Relaxed structures from a DFT study of interstitial Cu at the In core of the Lomer edge dislocation in InP (F-43m)

They can include metastable forms and reference structures, such as a clean host or a free molecule. Learned potentials proposed many of the starting structures, and made any amorphous part.

The defect in the dipole's cell (CuIn280P280, charge -1), relaxed in r2SCAN:
561
Lattice="20.6708 -20.9767 -2.0937 20.6722 20.9767 2.0832 0 0 16.707" pbc="T T T"
In 9.707 -1.235 -0.127
In 20.701 -18.759 -0.006
P 22.865 -17.257 -0.007
P 18.737 -17.196 -0.005
In 21.267 -12.768 -0.006
In 25.398 -12.798 -0.008
In 17.206 -12.646 -0.005
In 13.131 -12.452 -0.004
P 23.349 -11.258 -0.006
P 27.552 -11.349 -0.008
P 19.282 -11.201 -0.006
P 11.021 -11.098 -0.003
P 15.228 -11.096 -0.003
In 8.945 -6.926 0.001
In 13.085 -6.912 -0.001
In 17.19 -6.833 -0.004
In 21.207 -6.741 -0.006
In 25.365 -6.732 -0.007
In 29.59 -6.657 -0.008
In 33.791 -6.657 -0.008
P 11.007 -5.525 0
P 6.925 -5.446 0.001
P 15.107 -5.434 -0.004
P 19.126 -5.23 -0.006
P 23.238 -5.224 -0.007
P 27.419 -5.175 -0.006
P 35.962 -5.176 -0.01
P 31.69 -5.071 -0.008
In 12.439 -1.234 -0.023
In 5.671 -0.872 -0.019
In 1.547 -0.77 -0.001
In 16.341 -0.85 -0.007
In 20.484 -0.765 -0.006
In 24.691 -0.732 -0.005
In 34.429 -0.65 -0.008
In 38.691 -0.732 -0.011
In 28.955 -0.649 -0.008
P 20.225 -20.202 2.082
In 23.125 -15.782 2.083
In 19.009 -15.734 2.084
P 25.277 -14.307 2.083
P 21.117 -14.242 2.082
P 17.116 -14.079 2.083
In 19.298 -9.754 2.083
In 23.37 -9.755 2.083
In 27.551 -9.798 2.082
In 11.022 -9.699 2.086
In 15.215 -9.692 2.084
P 8.92 -8.331 2.086
P 13.116 -8.32 2.085
P 17.27 -8.254 2.084
P 25.454 -8.254 2.082
P 21.314 -8.22 2.083
P 29.618 -8.214 2.081
In 11.066 -4.121 2.087
In 7.046 -4.032 2.087
In 14.996 -4.019 2.084
In 18.908 -3.768 2.084
In 23.021 -3.737 2.082
In 27.269 -3.658 2.082
In 36.11 -3.659 2.079
In 31.691 -3.514 2.081
P 9.069 -2.579 2.086
P 12.988 -2.558 2.085
P 5.238 -2.298 2.086
P 16.796 -2.28 2.084
P 20.883 -2.218 2.083
P 25.046 -2.204 2.083
P 38.334 -2.204 2.078
P 29.36 -2.109 2.08
P 34.02 -2.109 2.08
Cu 8.288 -0.412 2.087
In 13.574 2.002 2.085
In 4.202 2.17 2.087
In 8.569 2.227 2.088
In 17.841 2.185 2.084
In 22.015 2.216 2.084
In 26.093 2.256 2.083
In 37.296 2.256 2.079
In 29.915 2.754 2.083
In 33.471 2.752 2.078
P 11.057 3.263 2.086
P 6.438 3.642 2.086
P 15.594 3.62 2.085
P 19.858 3.721 2.085
P 23.98 3.779 2.083
P 27.809 4.072 2.084
P 35.578 4.071 2.078
P 31.694 4.469 2.081
In 8.945 8.022 2.086
In 13.102 8.021 2.086
In 17.317 8.173 2.085
In 21.446 8.206 2.083
In 25.505 8.328 2.084
In 29.584 8.524 2.081
P 11.023 9.607 2.086
P 15.165 9.627 2.086
P 19.364 9.716 2.084
P 23.431 9.774 2.083
P 27.483 9.876 2.082
In 25.512 14.135 2.083
In 17.343 14.242 2.085
In 21.497 14.23 2.083
P 23.578 15.74 2.08
P 19.469 15.751 2.083
In 20.702 -18.76 4.171
P 22.864 -17.258 4.17
P 18.738 -17.196 4.172
In 21.267 -12.768 4.171
In 25.398 -12.8 4.173
In 17.206 -12.646 4.17
In 13.131 -12.452 4.173
P 27.552 -11.35 4.17
P 23.349 -11.258 4.172
P 19.282 -11.202 4.17
P 11.021 -11.098 4.175
P 15.228 -11.097 4.171
In 8.945 -6.926 4.172
In 13.086 -6.913 4.171
In 17.19 -6.833 4.171
In 21.207 -6.741 4.172
In 25.365 -6.732 4.17
In 29.59 -6.657 4.169
In 33.791 -6.657 4.17
P 11.008 -5.525 4.172
P 6.925 -5.446 4.173
P 15.107 -5.434 4.173
P 19.127 -5.23 4.173
P 23.239 -5.224 4.171
P 27.419 -5.175 4.171
P 35.962 -5.176 4.168
P 31.69 -5.071 4.169
In 12.439 -1.234 4.193
In 5.67 -0.873 4.191
In 1.547 -0.771 4.178
In 16.34 -0.85 4.176
In 20.484 -0.765 4.172
In 24.691 -0.732 4.172
In 34.429 -0.65 4.169
In 38.691 -0.732 4.166
In 28.955 -0.649 4.169
P 7.902 0.617 4.152
P 14.126 0.621 4.181
P 3.738 0.739 4.18
P 18.297 0.742 4.173
P 22.486 0.772 4.172
P 26.691 0.842 4.171
P 36.693 0.843 4.167
P 30.575 1.376 4.172
P 32.808 1.375 4.166
In 11.033 4.843 4.19
In 6.656 5.127 4.188
In 15.394 5.11 4.176
In 19.592 5.194 4.174
In 23.706 5.24 4.171
In 27.696 5.504 4.172
In 35.69 5.503 4.166
In 31.694 5.82 4.169
P 8.922 6.454 4.177
P 13.134 6.455 4.176
P 17.438 6.665 4.174
P 21.6 6.734 4.172
P 25.598 6.897 4.172
P 29.589 7.134 4.17
P 33.798 7.134 4.168
In 11.021 11.172 4.176
In 15.162 11.177 4.176
In 19.34 11.217 4.173
In 23.41 11.217 4.172
In 27.493 11.276 4.17
P 17.258 12.721 4.174
P 25.439 12.716 4.171
P 13.094 12.762 4.175
P 21.395 12.753 4.172
In 19.684 17.236 4.173
In 23.791 17.196 4.171
P 21.824 18.754 4.171
In 9.707 -1.235 4.299
P 20.231 -20.203 6.259
In 23.126 -15.783 6.258
In 19.01 -15.735 6.26
P 25.285 -14.319 6.255
P 21.118 -14.243 6.259
P 17.117 -14.079 6.258
In 19.298 -9.755 6.258
In 23.371 -9.757 6.261
In 27.551 -9.799 6.259
In 11.021 -9.695 6.262
In 15.216 -9.692 6.258
P 8.921 -8.325 6.262
P 13.117 -8.32 6.258
P 17.27 -8.254 6.259
P 25.454 -8.254 6.259
P 21.315 -8.221 6.26
P 29.618 -8.215 6.258
In 11.021 -4.142 6.279
In 7.035 -4.039 6.264
In 14.993 -4.023 6.266
In 18.906 -3.767 6.261
In 23.021 -3.737 6.259
In 27.269 -3.658 6.259
In 36.111 -3.658 6.256
In 31.692 -3.513 6.257
P 9.053 -2.609 6.312
P 12.973 -2.594 6.277
P 5.239 -2.296 6.278
P 16.794 -2.282 6.264
P 20.882 -2.218 6.261
P 25.046 -2.204 6.26
P 38.335 -2.203 6.255
P 29.361 -2.108 6.257
P 34.02 -2.109 6.257
In 8.546 2.041 6.275
In 13.555 2.015 6.27
In 4.212 2.183 6.268
In 17.838 2.185 6.262
In 22.014 2.216 6.261
In 26.092 2.256 6.259
In 37.296 2.256 6.255
In 29.916 2.754 6.26
In 33.47 2.753 6.255
P 11.039 3.217 6.257
P 6.47 3.602 6.254
P 15.592 3.616 6.263
P 19.857 3.72 6.262
P 23.979 3.779 6.26
P 27.809 4.072 6.26
P 35.578 4.071 6.254
P 31.694 4.469 6.257
In 8.945 8.019 6.269
In 13.102 8.019 6.268
In 17.316 8.173 6.264
In 21.446 8.206 6.261
In 25.505 8.328 6.261
In 29.584 8.524 6.258
P 11.023 9.605 6.264
P 15.164 9.626 6.264
P 19.364 9.716 6.261
P 23.431 9.774 6.261
P 27.483 9.876 6.259
In 25.512 14.135 6.258
In 17.343 14.242 6.262
In 21.497 14.23 6.262
P 23.578 15.74 6.262
P 19.469 15.751 6.262
In 20.702 -18.759 8.348
P 22.863 -17.258 8.346
P 18.737 -17.196 8.349
In 21.269 -12.769 8.347
In 25.403 -12.809 8.346
In 17.207 -12.646 8.346
In 13.132 -12.451 8.349
P 27.553 -11.354 8.345
P 23.354 -11.264 8.347
P 19.283 -11.202 8.346
P 11.021 -11.097 8.35
P 15.23 -11.096 8.346
In 21.209 -6.741 8.348
In 25.366 -6.732 8.347
In 29.591 -6.656 8.345
In 33.793 -6.657 8.346
P 19.129 -5.23 8.349
P 23.24 -5.223 8.347
P 27.42 -5.175 8.347
P 35.963 -5.175 8.344
P 31.691 -5.071 8.346
In 20.48 -0.764 8.349
In 24.689 -0.732 8.349
In 38.696 -0.731 8.343
In 28.955 -0.649 8.346
In 34.431 -0.65 8.345
P 7.939 0.62 8.341
P 18.291 0.739 8.349
P 22.484 0.772 8.349
P 26.691 0.842 8.347
P 36.696 0.843 8.344
P 30.575 1.376 8.349
P 32.809 1.375 8.343
In 6.66 5.101 8.35
In 23.706 5.24 8.348
In 27.696 5.503 8.349
In 35.691 5.503 8.343
In 31.694 5.82 8.346
P 21.599 6.733 8.349
P 25.597 6.896 8.349
P 29.589 7.134 8.346
P 33.798 7.134 8.345
In 23.412 11.219 8.349
In 27.495 11.28 8.346
P 25.441 12.719 8.348
In 8.946 -6.926 8.354
In 13.099 -6.925 8.353
In 17.196 -6.836 8.35
P 11.022 -5.551 8.359
P 6.926 -5.445 8.358
P 15.114 -5.44 8.353
In 9.659 -1.217 8.37
In 12.398 -1.223 8.356
In 1.562 -0.763 8.354
In 5.722 -0.845 8.354
In 16.327 -0.846 8.352
P 14.113 0.615 8.353
P 3.756 0.737 8.353
In 11.025 4.812 8.358
In 15.391 5.109 8.353
In 19.59 5.193 8.351
P 8.922 6.441 8.351
P 13.125 6.442 8.351
P 17.436 6.663 8.351
In 11.021 11.171 8.353
In 15.162 11.177 8.353
In 19.341 11.218 8.35
P 17.258 12.721 8.351
P 13.094 12.762 8.352
P 21.396 12.754 8.351
In 19.686 17.238 8.35
In 23.794 17.2 8.352
P 21.825 18.757 8.351
P 20.231 -20.203 10.436
In 23.126 -15.783 10.434
In 19.009 -15.733 10.437
P 25.285 -14.319 10.437
P 21.118 -14.242 10.436
P 17.116 -14.077 10.436
In 19.302 -9.757 10.436
In 23.372 -9.757 10.434
In 27.552 -9.799 10.432
In 11.022 -9.697 10.439
In 15.222 -9.699 10.438
P 8.919 -8.332 10.44
P 13.124 -8.331 10.439
P 17.274 -8.258 10.437
P 25.455 -8.254 10.434
P 21.317 -8.221 10.435
P 29.618 -8.215 10.433
In 11.023 -4.132 10.439
In 7.056 -4.018 10.44
In 14.987 -4.018 10.438
In 18.905 -3.766 10.437
In 23.02 -3.736 10.436
In 27.27 -3.658 10.435
In 36.114 -3.658 10.432
In 31.692 -3.513 10.434
P 9.07 -2.585 10.438
P 12.973 -2.583 10.438
P 5.253 -2.279 10.441
P 16.793 -2.281 10.438
P 20.882 -2.218 10.437
P 25.046 -2.204 10.437
P 38.339 -2.203 10.431
P 29.361 -2.108 10.434
P 34.022 -2.109 10.434
In 8.511 2.014 10.441
In 13.542 2.013 10.439
In 4.213 2.185 10.441
In 17.834 2.185 10.437
In 22.013 2.216 10.438
In 26.092 2.256 10.436
In 37.296 2.256 10.432
In 29.916 2.754 10.437
In 33.47 2.753 10.431
P 11.025 3.205 10.439
P 6.463 3.608 10.44
P 15.585 3.612 10.438
P 19.854 3.719 10.438
P 23.979 3.779 10.437
P 27.808 4.072 10.437
P 35.578 4.071 10.431
P 31.693 4.47 10.434
In 8.944 8.011 10.439
In 13.099 8.012 10.439
In 17.316 8.172 10.439
In 21.446 8.206 10.437
In 25.506 8.328 10.437
In 29.584 8.525 10.434
P 11.021 9.601 10.439
P 15.161 9.623 10.44
P 19.363 9.715 10.438
P 23.43 9.773 10.437
P 27.484 9.877 10.434
In 25.516 14.137 10.439
In 17.346 14.243 10.439
In 21.501 14.233 10.439
P 23.582 15.742 10.441
P 19.471 15.752 10.439
In 20.702 -18.759 12.523
P 22.864 -17.257 12.523
P 18.737 -17.195 12.525
In 21.268 -12.769 12.525
In 25.398 -12.8 12.519
In 17.207 -12.646 12.526
In 13.131 -12.451 12.527
P 27.552 -11.35 12.521
P 23.35 -11.258 12.523
P 19.283 -11.202 12.525
P 11.021 -11.097 12.528
P 15.229 -11.096 12.53
In 8.946 -6.926 12.526
In 13.098 -6.924 12.524
In 17.196 -6.835 12.524
In 21.209 -6.741 12.524
In 25.366 -6.732 12.522
In 29.591 -6.657 12.521
In 33.792 -6.657 12.522
P 11.021 -5.55 12.52
P 6.926 -5.445 12.523
P 15.114 -5.44 12.523
P 19.13 -5.23 12.524
P 23.24 -5.224 12.524
P 27.42 -5.175 12.524
P 35.963 -5.175 12.52
P 31.691 -5.071 12.522
In 9.658 -1.219 12.509
In 12.397 -1.223 12.521
In 1.562 -0.764 12.53
In 5.722 -0.845 12.528
In 16.326 -0.847 12.524
In 20.48 -0.764 12.525
In 24.689 -0.732 12.525
In 38.695 -0.731 12.519
In 28.955 -0.649 12.523
In 34.431 -0.65 12.522
P 7.94 0.619 12.54
P 14.112 0.615 12.525
P 3.756 0.737 12.529
P 18.291 0.739 12.525
P 22.484 0.772 12.526
P 26.69 0.842 12.524
P 36.696 0.843 12.521
P 30.575 1.376 12.525
P 32.809 1.375 12.52
In 11.025 4.812 12.52
In 6.66 5.101 12.53
In 15.391 5.108 12.524
In 19.591 5.193 12.526
In 23.706 5.241 12.525
In 27.696 5.504 12.525
In 35.691 5.504 12.519
In 31.694 5.822 12.522
P 8.922 6.441 12.528
P 13.125 6.442 12.527
P 17.436 6.663 12.527
P 21.599 6.733 12.525
P 25.598 6.898 12.526
P 29.589 7.136 12.523
P 33.798 7.136 12.522
In 11.021 11.171 12.526
In 15.162 11.177 12.526
In 19.34 11.217 12.526
In 23.41 11.217 12.526
In 27.493 11.276 12.524
P 17.258 12.721 12.526
P 25.439 12.714 12.524
P 13.095 12.762 12.527
P 21.395 12.753 12.526
In 19.692 17.24 12.526
In 23.81 17.212 12.525
P 21.832 18.759 12.525
P 20.225 -20.202 14.612
In 23.125 -15.782 14.61
In 19.009 -15.735 14.614
P 25.277 -14.307 14.609
P 21.117 -14.242 14.614
P 17.116 -14.079 14.614
In 19.298 -9.754 14.613
In 23.37 -9.755 14.612
In 27.551 -9.798 14.609
In 11.021 -9.695 14.616
In 15.216 -9.692 14.618
P 8.921 -8.325 14.618
P 13.117 -8.319 14.619
P 17.27 -8.253 14.615
P 25.454 -8.254 14.611
P 21.315 -8.22 14.612
P 29.618 -8.214 14.61
In 11.021 -4.14 14.601
In 7.036 -4.039 14.616
In 14.993 -4.023 14.61
In 18.906 -3.767 14.612
In 23.021 -3.737 14.612
In 27.269 -3.658 14.612
In 36.111 -3.659 14.609
In 31.691 -3.513 14.61
P 9.053 -2.609 14.568
P 12.974 -2.594 14.6
P 5.238 -2.297 14.602
P 16.794 -2.282 14.612
P 20.882 -2.218 14.613
P 25.046 -2.204 14.613
P 38.335 -2.203 14.608
P 29.361 -2.109 14.611
P 34.02 -2.109 14.61
In 8.545 2.042 14.605
In 13.555 2.015 14.608
In 4.211 2.183 14.615
In 17.838 2.185 14.612
In 22.014 2.216 14.614
In 26.093 2.256 14.613
In 37.296 2.256 14.609
In 29.916 2.754 14.613
In 33.471 2.753 14.608
P 11.039 3.217 14.622
P 6.469 3.602 14.627
P 15.591 3.616 14.613
P 19.857 3.72 14.615
P 23.979 3.779 14.613
P 27.809 4.072 14.613
P 35.578 4.071 14.608
P 31.694 4.47 14.61
In 8.945 8.019 14.61
In 13.102 8.019 14.61
In 17.316 8.172 14.615
In 21.446 8.206 14.614
In 25.506 8.328 14.615
In 29.584 8.525 14.612
P 11.023 9.605 14.614
P 15.164 9.626 14.615
P 19.364 9.715 14.614
P 23.431 9.773 14.615
P 27.484 9.877 14.614
In 25.516 14.137 14.61
In 17.345 14.243 14.614
In 21.501 14.232 14.612
P 23.581 15.742 14.608
P 19.471 15.752 14.613
P 7.902 0.617 16.728
P 14.126 0.622 16.696
P 3.738 0.738 16.703
P 18.297 0.742 16.701
P 22.486 0.773 16.702
P 26.691 0.842 16.701
P 36.693 0.843 16.697
P 30.575 1.376 16.702
P 32.808 1.375 16.696
In 11.033 4.843 16.689
In 6.656 5.128 16.693
In 15.394 5.11 16.7
In 19.592 5.193 16.703
In 23.706 5.24 16.702
In 27.696 5.503 16.702
In 35.69 5.503 16.696
In 31.694 5.82 16.699
P 8.922 6.454 16.703
P 13.134 6.455 16.701
P 17.437 6.665 16.704
P 21.6 6.733 16.702
P 25.598 6.897 16.703
P 29.589 7.134 16.7
P 33.798 7.134 16.698
In 11.021 11.172 16.703
In 15.162 11.178 16.704
In 19.341 11.218 16.702
In 23.412 11.219 16.702
In 27.495 11.28 16.702
P 17.258 12.721 16.703
P 25.441 12.719 16.7
P 13.095 12.762 16.704
P 21.396 12.754 16.701
In 19.686 17.237 16.702
In 23.793 17.2 16.697
P 21.825 18.757 16.699
